r²SCAN+D4 predicts that Ag2SiSeTe2 in Cmc21 (remark: doubtful: it includes the strain energy of another functional's geometry) has a formation energy of -0.13 eV/atom. HISS gives GaRh2YSi(100) in P4/nmm, no. 129 (4.1 Å thick film) a density of states within about 0.2 eV of the Fermi level of 0.304 states/eV per atom. HISS gives silicon(110) in P2_1/m, no. 11 (9.7 Å film with H-terminated surfaces) an electron affinity of 3.37 eV. HSE06 gives V2BiDyO8 in I-4m2, no. 119 a largest spin moment on one atom of 4.914 μB.